DFT results

When the Cr_Hf defect in HfZrO₄ (HZO) [Pc] (polar orthorhombic phase, Hf and Zr in alternate (001) planes, charge -1, spin 3/2, about C1 symmetry, nucleus: Hf with 7 O at 2.04 to 2.26 Å, 3.43 Å from the atom with the most spin) is calculated with DD-PBE0 on HSE06 geometries, the Voronoi atomic spin population ρ is 0.001 electrons.
We ran PBE0-D3(BJ) on r2SCAN+rVV10 geometries on the reaction Nb-O + HCl → Nb-Cl + H-O of one molecule with one Nb-O bond in vitreous Nb₂O₅ (at one 2.09 Å bond picked for a low transition state, with the attacked Nb bonded to 5 O, and the leaving O to 2 Nb at an angle of 127° to the bond) (remark: a learned potential made the glass) and found that its theoretical band gap at Γ of the host cell before the molecule is added is 5.09 eV.
We ran LAK on r2SCAN geometries on an O atom (bonded to 3 Ga at 1.84 to 1.95 Å) (the lower in coupling of 2 such) in amorphous Ga-Zn mixed oxide with a molar Ga-to-Zn ratio of 2:1 (defect-free, quenched sample 4) (remark: such values missed their lab check; a learned potential made the glass) and found that its ¹⁷O QCC (C_Q) is 5.22 MHz.
When the Sc_Zr-Cl_O complex in monoclinic zirconia [P2₁/c] (charge -1, spin 1/2, on the O site with 3 Zr at a mean 2.09 Å, about C1 symmetry, nucleus: Zr with 7 O at 2.05 to 2.30 Å, 5.6 Å from the atom with the most spin) is calculated with DD-PBE0 on HSE06 geometries (remark: not checked against measurements), the CQ(⁹¹Zr) is -25.7 MHz.
When the recoil ejection of AlCl from the surface of α-Al₂O₃(0001) (initially bare) modified by replacing O with 2 Cl, 2.9 nm⁻² (kick along the outward normal to the group fragment of 1 Al and 1 Cl as a whole with ligands that it shared with its neighbours, which has 3 Al-O and 1 Cl-Al bonds to the surface and whose Al lies 2.31 Å below the highest atom, 1.37 nm² cell at 0 K) is calculated with r2SCAN+rVV10 on r2SCAN geometries (remark: not checked against measurements), the frozen-atom removal energy (to take neutral fragment of 1 Al and 1 Cl far away with every atom frozen) is 12.28 eV.
We ran r2SCAN+rVV10 on adsorbed H₂ on bare Ni(111) (coverage 1.20 per nm², intact) (remark: partly dissociated, with a bond stretched by over 18%; at best metastable, as a reacted form is lower in r2SCAN+rVV10) and found that its Q_Bader(adsorbate), net is -0.04 e, its change in work function on adsorption (ΔΦ) is -0.27 eV and its adsorbate spin magnetic moment from Hirshfeld partitioning (absolute value) is 0.00 Bohr magnetons.
We ran DD-r2SCAN + one-dimensional multiphonon theory with HSE06 coupling on the v_Si-P_Si complex in 4H-silicon carbide (on the hexagonal site of Si and the quasi-cubic site of Si, net spin 3 μB at charge 0 and 2 μB at charge -1, in a metastable form at charge 0) (remark: other routes probably dominate; such values missed their lab check badly, and real capture can be far faster) and found that its direct multiphonon-emission cross section for valence-band hole capture at 300 K, q = -1 is 1.6e-22 cm².
We ran DFT (r2SCAN) on an O vacancy with added H near the interface of monoclinic HfO₂(001) on amorphous SiO₂ (2.0 Å into the amorphous SiO2 from interface 1) (remark: one site in one model; includes a wider rearrangement of the stack; not checked against measurements) and found that its passivation reaction energy (negative if exothermic) exchanging atoms with H2 molecules (Fermi level at mid-gap of monoclinic HfO2) is -0.71 eV.
When an excess Rh atom in non-crystalline Ta₂O₅ (charge 0, mean over cells) is calculated with DFT (r2SCAN) (remark: a learned potential made the glass), the Rh Bader charge, transition-state configuration of migration is 0.36 e, the total magnetic moment at the transition state of migration is 1 Bohr magnetons, the distance from Rh to its nearest atom at the transition state of migration is 2.08 Å and the network deformation energy of the glass in the activated state of the diffusion hop is 0.80 eV.
When the recoil ejection of WCl from the surface of initially bare W(110), then modified (added Cl: 10.6 per nm²) (kick along the outward normal to the group WCl as a whole, which has 10 W-W bonds to the surface and whose W lies 2.38 Å below the highest atom, 0.85 nm² cell at 0 K, one trajectory after a recoil of 10.86 eV) is calculated with r2SCAN molecular dynamics, the Δz(WCl, t = 16.95 fs) is 0.510 Å, the Δz(WCl, t = 35.48 fs) is 1.04 Å, the Δz(WCl, t = 55.93 fs) is 1.56 Å, the Δz(WCl, t = 77.99 fs) is 2.03 Å, the Δz(WCl, t = 106 fs) is 2.52 Å and the Δz(WCl, t = 141.72 fs) is 3.03 Å.
When the reaction ZrCp2Cl2(g) + 2 SiH3N(CH3)2(g) → ZrSi2(s) + 6 C2H4(g) + 2 HCN(g) + 2 HCl(g) is calculated with optB88-vdW//rev-vdW-DF2 (remark: this method missed its lab check, putting depositions too far uphill), the reaction energy from total electronic energies is 8.50 eV, the Gibbs reaction energy at 200 °C, all gases at 1 bar each is 3.05 eV, the Gibbs reaction energy at 300 °C, all gases at 1 bar each is 1.99 eV and the Gibbs reaction energy at 400 °C, all gases at 1 bar each is 0.93 eV.
We ran PBEsol ΔSCF on r2SCAN+rVV10 geometries on a surface Cu atom (bonded to H and 9 Cu; level with the adsorbate-free surface's top heavy atom; one of 3 alike) beside the adsorbed product of the step Me* → CH2* + H* (earlier: Me is adsorbed alone) on clean (111) surface of copper (coverage 1.14 per nm²) (remark: the product may have lower forms) and found that its Cu 2p3/2 BE (vs. EF, one-point calibration to experiment) is 932.71 eV and its binding energy offset of the copper 2p3/2 photoemission peak from the substrate's own peak is -0.10 eV.
We ran LAK on r2SCAN geometries on an O atom (bonded to 2 Ga and 1 Zn; 3.65 Å from the defect) at an O vacancy holding two H (charge 0; as two H on metals; the missing O was bonded to 2 In and 1 Ga; nearest metals Ga at 1.8 Å, In at 2.1 Å, In at 2.5 Å, Ga at 3.0 Å and Zn at 3.0 Å) in amorphous indium gallium zinc oxide with an atomic ratio of In:Ga:Zn = 2:3:1 (remark: such values missed their lab check; a learned potential made the glass) and found that its ¹⁷O QCC (C_Q) is 3.53 MHz.
When the reaction CH3CH2I* → CH2CH2I* + H* on Ru(0001) precovered with 1.3 dmpd per nm² (1.59 nm² cell, dmpd: 2,4-dimethylpentadienyl) is calculated with RPBE//rev-vdW-DF2 (remark: the saddle is mainly another motion than the bond's breaking; a reactant or product has no intact minimum; further bonds break past the saddle), the intrinsic activation energy of the surface step, from the adsorbed reactant is 0.25 eV.
We ran r2SCAN+rVV10 on r2SCAN geometries on cleavage on the (0001) plane of AuSn [P6₃/mmc] (NiAs-type structure, cut between atomic planes 1.40 Å apart, with Sn outermost on one side and Au on the other) (remark: not checked against measurements; the clean faces are a reconstruction, which may need heat to form) and found that its relaxed W_sep (1×1 cell, total for the two surfaces) is 1.642 J m⁻².
We ran LAK on r2SCAN geometries on a Zn atom (bonded to 4 O; 3.11 Å from the defect) at an O vacancy with one H 2.6 Å away (charge -1; as H on metal; the missing O was bonded to 2 In and 2 Zn; the metals nearest to the vacant site are Zn at 1.6 Å, In at 1.9 Å, In at 2.1 Å, Zn at 2.5 Å and Zn at 3.5 Å) in amorphous indium gallium zinc oxide with an atomic ratio of In:Ga:Zn = 2:1:1 (remark: such values missed their lab check; a learned potential made the glass; metals trap two of the electrons, and in HSE06 such forms are almost never as stable as charge +1) and found that its ⁶⁷Zn NMR quadrupolar coupling parameter C_Q is -18.3 MHz.
We ran r2SCAN on HSE06 geometries on the Zn_Ga-Zn_Ga complex in beta-gallium oxide (charge -1, spin 1/2, on the Ga site with 4 O at a mean 1.84 Å and the Ga site with 4 O at a mean 1.84 Å, about Cs symmetry, nucleus: O with 3 Ga at 1.85 to 1.99 Å, 2.55 Å from the atom with the most spin) and found that its e²qQ/h for ¹⁷O is 3.70 MHz and its Voronoi atomic spin population ρ is 0.119 electrons.
We ran hybrid DFT (HSE06) on the Zr_Hf-Ta_Hf complex in monoclinic hafnium oxide (charge -1, spin 1, about C1 symmetry, nucleus: O with 2 Hf at 2.00 to 2.08 Å and 1 Ta at 2.12 Å, 2.12 Å from the atom with the most spin) and found that its oxygen-17 hyperfine interaction tensor eigenvalue closest to zero is 0.06 MHz, its oxygen-17 hyperfine interaction tensor eigenvalue with the middle absolute value is 3.80 MHz, its largest-magnitude principal value of the ¹⁷O hyperfine tensor is 6.62 MHz and its core correction A1c to the ¹⁷O Fermi-contact hyperfine coupling is 0.96 MHz.
When an O atom (bonded to 3 Zn at 1.90 to 2.04 Å and 1 Sn at 2.09 Å; bonded to the added Sn; 6.2 Å into the amorphous InGaZn4O7 from the other interface) at Sn on Zn's site with added H (charge +3; 6.2 Å into the amorphous InGaZn4O7 from the interface) in a stack of amorphous Al2O3 on amorphous InGaZn4O7 is calculated with hybrid DFT (HSE06) (remark: one small model of the interface; includes a wider rearrangement of the stack), the ground-state IAO charge of O is -1.23 e.
When the band of the antisymmetric Ge-O stretch of OH bonded to Ge (one mode per cell) at the reacting site after the step Ge-O-H* + HfCl4 → Ge-O-HfCl3* + HCl (earlier: GeCl4 binds at O-H and loses Cl as HCl, then H2O replaces the grafted group's Cl with OH, releasing HCl (three times)) on SiO₂(101) (α-cristobalite, 4.9 single silanols/nm²) (1.6 nm² cell) is calculated with r2SCAN+rVV10 (remark: not checked against measurements; the product may have lower forms), the IR intensity per cell from the dynamic dipole normal to the surface is 16 km/mol.
We ran HSE06-D3(BJ)//r2SCAN+rVV10 on the etch step Br2(g) → Br (on 1 O) + Br (on 1 Sn) (Br2 breaking its Br-Br bond) on bare rutile SnO2(110) (1.29 nm² cell) (remark: may be too low, as electrons may enter the slab's coarsely sampled conduction band; sensitive to the slab's thickness) and found that its theoretical E_gap (thin slab, incl. surface states, TS) is 1.06 eV.
We ran DFT (r2SCAN) on O diffusion along the Σ3 (111)[1-10] symmetric tilt grain boundary in bcc Mo (remark: this method missed its lab check) and found that its solute segregation energy from the preferred site in bulk molybdenum (negative for binding) is -2.66 eV.
When Ga_Hf near the a-HfO₂/a-InGa₃Zn₂O₈ interface (2.6 Å into the amorphous HfO2 from interface 2, at a site bonded to 6 O, Fermi level at the VBM of amorphous InGa3Zn2O8, against α-Ga and hcp Hf) is calculated with DFT (r2SCAN) (remark: one site in one model; not checked against measurements), the formation energy (q = -1) is 7.09 eV.
We ran r2SCAN ΔSCF on r2SCAN+rVV10 geometries on an F atom (in ClF2; bonded to Cl; accepting an H bond from O) of reacted ClF3 (split into ClF2 (on O and Zn) and F (on Zn)) on hydroxylated w-ZnO(0001) with a bridging OH coverage of 5.6 nm⁻² (coverage 0.92 per nm²) (remark: not checked against measurements; the slab has an unscreened polarization field; other products may be lower; less sure, as electrons probably drifted into a level that the hole pulls down) and found that its F 1s CLS relative to gas-phase ClF₃ (F bonded to Cl, averaged over 3 atoms) is -5.13 eV and its final-state part of the F 1s XPS binding-energy shift relative to F bonded to Cl in isolated ClF₃, mean over 3 such atoms is -2.23 eV.
When the v_N-O_N complex in zinc-blende boron nitride (charge +1, spin 1/2, about Cs symmetry, nucleus: B with 4 N at 1.54 to 1.57 Å, 2.3 Å from the atom with the most spin, mean of 2 alike) is calculated with r2SCAN on HSE06 geometries (remark: this charge is never the stable one), the e²qQ/h for ¹¹B is 0.21 MHz and the Voronoi atomic spin population ρ is 0.010 electrons.
When Ti(N(CH₃)₂)2Cl₂ on the Si/Ti-terminated Ti₅Si₃(0001) surface is calculated with detailed balance with unit sticking on RPBE//rev-vdW-DF2 (remark: the same calculation in rev-vdW-DF2 missed its lab check on binding energies), the log10 k_des (s⁻¹) at 200 °C is 9.3, the log10 k_des (s⁻¹) at 300 °C is 11.3 and the log10 k_des (s⁻¹) at 400 °C is 12.7.
We ran ωB97X-D3(BJ) on an intermediate of the gas-phase silylation In(CH3)3 + Si2Cl6 → In(SiCl3)(CH3)2 + SiCl3CH3 (singlet, whose only reacting bonds are the old Si-Si and the new Si-C) and found that its length of the In–C bond that is cleaved in the reaction is 2.86 Å, its MBO(In–C) for the bond broken during the reaction is 0.18, its internuclear distance R(Si-Si) of the bond that undergoes scission is 2.42 Å, its Mayer bond order of the Si-Si bond cleaved in the reaction is 0.79, its In–Si separation for the bond created by the reaction is 3.66 Å and its MBO(In–Si) for the bond formed during the reaction is 0.00.
When an excess La atom in non-crystalline HfSiO₄ (mean over cells' lowest sites) is calculated with r2SCAN+rVV10 on r2SCAN geometries (remark: not checked against measurements; a learned potential made the glass; charge or spin leaves the guest in some cells; a charge between them is left out, as it didn't stay on the guest), the ε(+3/+1) − Ev is 3.32 eV.
We ran r2SCAN+rVV10 on a freestanding ZrO₂ membrane with (100) faces and 6 cation layers, derived from the polar oIII polymorph (Pca2_1) (polar axis c, 1×2 cell, bare, doped with 2 Ga for Zr and 1 O vacancy per 51 Å² cell, dopants in the second cation layer) (remark: not checked against measurements; includes the doped film's leaving its phase; the k-mesh can miss a band edge) and found that its ionisation energy I for the face near the dopant sites is 7.48 eV, its ionisation potential of the surface furthest from the dopants is 7.49 eV, its electron affinity of the surface near the dopants is 3.54 eV, its EA (far face) is 3.54 eV and its theoretical E_gap (counting any surface states) is 3.95 eV.
When O-vacancy defect near the interface of an amorphous HfO₂ film on amorphous Al₂O₃ (4.1 Å into the amorphous HfO2 from interface 1, at a site bonded to 3 Hf, Fermi level at the VBM of amorphous HfO2, against O2 molecules) is calculated with DFT (r2SCAN) (remark: one site in one model; not converged with the cell's size; a lower structure may be missing; not checked against measurements), the formation energy (q = +2) is 1.79 eV.
We ran ωB97X-D3(BJ) on the transition state of the gas-phase protolysis TaHCp2(OH)2 + H2O → TaCp2(OH)3 + H2 (singlet path) and found that its H···H distance (forming bond) is 0.97 Å and its forming-bond H-H bond order (Mayer) is 0.47.
When the band of the Mo-O stretch of O bonded to two Co and Mo (one mode per cell) at the reacting site after the step MoO2Cl2 → MoO2Cl* + Cl* on clean (0001) surface of cobalt (0.8 nm² cell) is calculated with r2SCAN+rVV10 (remark: such values missed their lab check in r2SCAN+rVV10; the product may have lower forms), the harmonic vibrational wavenumber ν̃ is 647 cm-1.